Simulation summary

Q: What does DFT (PBEsol) give for LaRu2GeSi (I4mm)?
A: The density of states N(E) averaged over approximately EF ± 0.2 eV is 0.449 states/eV per atom, the shear modulus (VRH average) is 71.41 GPa, the Hill-averaged Young's modulus is 182.0 GPa, the single-crystal elastic constant C11 is 236.5 GPa, the single-crystal elastic constant C12 is 121.2 GPa and the single-crystal elastic constant C13 is 82.84 GPa.

Task: estimate the r2SCAN meta-GGA result for tantalum monoboride (Cmcm, orthorhombic) (+1.6% biaxial strain in the (001) plane, other dimensions held).
Answer: density of states N(E) averaged over approximately EF ± 0.2 eV 0.214 states/eV per atom, Fermi-surface average of vF 6.531 10⁵ m/s, strain energy 12.35 meV atom⁻¹ and average in-plane normal stress (+ tensile, − compressive) 10.55 GPa

Q: What does DFT-LDA give for CuBiTe (Pmn21, orthorhombic) (remark: doubtful)?
A: The density of states N(E) averaged over approximately EF ± 0.2 eV is 0.332 states/eV per atom.

Task: estimate the r²SCAN+rVV10 result for dicobalt silicide (P-62m, hexagonal) (on the lattice of Pd2Si).
Answer: density of states N(E) averaged over approximately EF ± 0.2 eV 0.323 states/eV per atom, spin polarization near EF -33.72 % and largest local magnetic moment (spin contribution) 1.855 μB

Q: What does revTPSS give for MgHfCoGa (F-43m, cubic)?
A: The density of states N(E) averaged over approximately EF ± 0.2 eV is 0.593 states/eV per atom and the Fermi-surface average of vF is 2.930 10⁵ m/s.

Task: estimate the rev-vdW-DF2 result for Sn3S2Se2Te2 (P3m1, trigonal).
Answer: density of states N(E) averaged over approximately EF ± 0.2 eV 0.317 states/eV per atom

Task: estimate the rVV10 result for AlSnSbTe4 (R3m, rhombohedral).
Answer: density of states N(E) averaged over approximately EF ± 0.2 eV 0.097 states/eV per atom

Task: estimate the DFT (PBEsol) result for LaCu2GeSi (I4mm).
Answer: density of states N(E) averaged over approximately EF ± 0.2 eV 0.283 states/eV per atom, shear modulus (VRH average) 66.32 GPa, Hill-averaged Young's modulus 166.3 GPa, single-crystal elastic constant C11 201.0 GPa, single-crystal elastic constant C12 50.74 GPa and single-crystal elastic constant C13 85.08 GPa

Task: estimate the HSE06 hybrid DFT result for PtAu2 (C2/m, monoclinic).
Answer: density of states N(E) averaged over approximately EF ± 0.2 eV 0.340 states/eV per atom

Q: What does rMS-RPBEl give for ZnLi3 (Pm-3m)?
A: The density of states N(E) averaged over approximately EF ± 0.2 eV is 0.405 states/eV per atom and the Fermi-surface average of vF is 7.892 10⁵ m/s.

Q: What does PBEsol+SOC give for RuIr2CuAl4 (P4mm, tetragonal)?
A: The density of states N(E) averaged over approximately EF ± 0.2 eV is 0.242 states/eV per atom.

Q: What does r2SCAN meta-GGA give for CaAl3Au4 (P4/mmm, tetragonal)?
A: The density of states N(E) averaged over approximately EF ± 0.2 eV is 0.312 states/eV per atom.

Task: estimate the r2SCAN meta-GGA result for Co2Ni3Ag (P4/mmm, tetragonal) (+1.5% biaxial strain in the (001) plane, other dimensions held).
Answer: density of states N(E) averaged over approximately EF ± 0.2 eV 0.823 states/eV per atom, spin polarization near EF -67.49 %, largest local magnetic moment (spin contribution) 2.076 μB, strain energy 6.555 meV atom⁻¹ and average in-plane normal stress (+ tensile, − compressive) 5.631 GPa

Task: estimate the DFT-LDA result for ordered Hf0.5Ti1.5Zn (P4mm, tetragonal) (on the lattice of HfTi3Cu2).
Answer: density of states N(E) averaged over approximately EF ± 0.2 eV 1.014 states/eV per atom

Task: estimate the DFT (PBEsol) result for NbMoN (P4/nmm).
Answer: density of states N(E) averaged over approximately EF ± 0.2 eV 0.297 states/eV per atom

Task: estimate the DFT-LDA result for ordered ZnGa0.5Al0.5 (C2/m, monoclinic).
Answer: density of states N(E) averaged over approximately EF ± 0.2 eV 0.297 states/eV per atom and Fermi-surface average of vF 13.55 10⁵ m/s